DFT results

When Al(CH3)3 adsorbed on Al/Sc-terminated Al3Sc(111) precovered with 2.5 (MeCp) per nm² (2.03 nm² cell) is calculated with RPBE//rev-vdW-DF2 (remark: the same calculation in rev-vdW-DF2 missed its lab check on clean surfaces; the surface itself rearranges; may include a further rebuilding of the surface; the clean surface's cell may differ in width; it binds differently on the clean surface), the change in adsorption energy relative to the clean surface (positive = weaker binding) is 0.37 eV.
We ran RPBE//r2SCAN+rVV10 on the etch step *Al + *NH2 + HCl(g) → *Al-Cl + NH3(g) (HCl turning NH2 into NH3; once the site has reacted with 1 HCl) on AlN(10-10), with one F on each top Al and one H on each top N (0.93 nm² cell) (remark: not checked against measurements; a higher saddle may lie on the way; includes a rearrangement after desorption; includes the relief of any strain from the step before; the saddle covers only a later part of the step) and found that its effective barrier (largest energy rise from an earlier to a later state along the pathway, including desorption) is 2.66 eV.